First-principles data

Q: What does HSE give for monoclinic Ca<sub>2</sub>SrSi<sub>2</sub>As<sub>4</sub> in C2/c?
A: The theoretical VBM–CBM gap is 1.50 eV.

Q: What does r²SCAN give for the (112) tetragonal Bi<sub>4</sub>ZnLa<sub>2</sub> surface in P-4m2?
A: The surface energy per unit area is 0.64 J/m2.

Q: What does Boltzmann equation in the hybrid HSE06, with Be's mass set to 84 give for zincblende BeTe (temperature: 300, mass of: Be, mass: 84.0)?
A: The relative coherence contribution to the lattice thermal conductivity at 300 K (BTE, HSE06, mass of one element modified) is 0.00 %, the four-phonon scattering fraction for heat-carrying phonons at 300 K (BTE, HSE06, one element's mass changed) is 10.0 %, the 50% heat accumulation mean free path Λ<sub>50</sub> at 300 K from the Boltzmann transport equation (HSE06, mass substitution on one element) is 106.7 nm, the lattice thermal conductivity along the a axis at 300 K from the Boltzmann transport equation using HSE06, with the mass of one element altered is 34.11 W/m·K, the b-axis lattice thermal conductivity κ<sub>lat</sub> at 300 K with mass substitution on one element (HSE06, phonon BTE) is 34.11 W/m·K and the κ<sub>ph</sub> parallel to c at 300 K from the Peierls–Boltzmann equation at the HSE06 level, with one element assigned a different mass is 34.11 W/m·K.

Q: What does r2SCAN with the gap of HSE06, with independent particles give for trigonal ordered Mg<sub>0.125</sub>Zn<sub>0.875</sub>O in P3m1?
A: The thin-film extinction coefficient (k) at λ = 532 nm is 0.00 and the film refractive index at 532 nm is 2.00.

Task: estimate the AMSET without the carriers' screening of phonons (r2SCAN's bands fitted to HSE06's, without spin-orbit coupling) result for CuGa3P2Se2 in P-4m2 (temperature: 600, bands: hse06, carriers: holes, doping: 19).
Answer: μ<sub>p</sub> at 600 K from AMSET 30 cm²/(V s), AMSET-calculated p-type mobility at 600 K along the axis with the second-highest mobility 37 cm²/(V s), fraction of hole scattering due to polar phonons in the pure crystal at 600 K 92 %, intrinsic hole–polar-phonon scattering rate at 600 K 71.4 per ps, AMSET carrier mobility at a p-type doping level of 10¹⁹ cm⁻³ and T = 600 K 21 cm²/(V s) and electrical conductivity σ computed with AMSET for 10¹⁹ cm⁻³ hole doping at 600 K 33 S/cm

Task: estimate the r2SCANh result for chekhovichite (Bi<sub>2</sub>Te<sub>4</sub>O<sub>11</sub>).
Answer: theoretical VBM–CBM gap 4.04 eV

Q: What does HSE give for Zn5TeSe4 in I-4m2?
A: The theoretical VBM–CBM gap is 2.07 eV.

Task: estimate the r²SCAN result for orthorhombic Lu<sub>2</sub>SrO<sub>4</sub> in Pnma.
Answer: calculated density 8.56 g/cm³, energy above the lowest-energy combination of other phases -26 meV atom⁻¹ and cohesive energy 6.75 eV per atom

Q: What does r²SCAN give for rhombohedral Nb<sub>4</sub>Ti<sub>2</sub>Ba<sub>7</sub>O<sub>21</sub> in R-3m?
A: The bulk elastic modulus is 125 GPa.

Task: estimate the r²SCAN result for trigonal Sn<sub>2</sub>Sb<sub>2</sub>Te<sub>5</sub> in P-3m1.
Answer: electron-phonon coupling strength calculated with r2SCAN at a hole concentration of 0.1 per atom 0.94, r2SCAN ω<sub>ln</sub> for hole doping of 0.1 per atom 7.4 meV, superconducting critical temperature T<sub>c</sub> at a hole doping of 0.1 per atom (anisotropic theory, r2SCAN) 5.6 K and superconducting critical temperature T<sub>c</sub> at a hole concentration of 0.1 per atom in r2SCAN 5.5 K

Q: What does r²SCAN give for orthorhombic Ta<sub>2</sub>BaO<sub>6</sub> in Cmcm?
A: The E<sub>form</sub> is -3.28 eV per atom.

Task: estimate the r²SCAN result for tetragonal Ga<sub>2</sub>Ti<sub>6</sub>C in P4/mmm.
Answer: redness minus yellowness (a* − b*) -3.4

Task: estimate the r²SCAN result for tetragonal ordered W<sub>0.625</sub>Mo<sub>0.375</sub> in P4/mmm.
Answer: E<sub>form</sub> -0.01 eV per atom

Task: estimate the r2SCAN+U result for trigonal Cr<sub>2</sub>Sc<sub>4</sub>O<sub>9</sub> in P-3c1.
Answer: modulus of rigidity (G) 93.2 GPa and Young's modulus E 242 GPa

Q: What does r²SCAN give for Mg2PbGeP4 in I-4?
A: The lattice contribution to the thermal conductivity at 300 K, maximized over direction (Boltzmann equation, r2SCAN functional) is 12.50 W/m·K.

In the lab, As2S5 (amorphous) shows a formation enthalpy of -34.76 kcal/mol (298 K).
Q: What does r²SCAN give for orthorhombic As<sub>2</sub>S<sub>5</sub> in Fdd2?
A: The E<sub>form</sub> is -0.07 eV per atom.